At the DSH level, K5CoSeO2 (P4/mmm) (remark: doubtful) shows a calculated widest gap near the Fermi level of 1.641 eV.

According to mBEEF, a potassium dopant on a barium site ($\mathrm{K_{Ba}}$) in Ba$_{2}$LaFeO$_{6}$ (Fm$\bar{3}$m) (site fraction 1/8) (remark: not the ground state) has a calculated widest gap near the Fermi level of 0.890 eV and a calculated gap between filled and empty levels of 0.000 eV.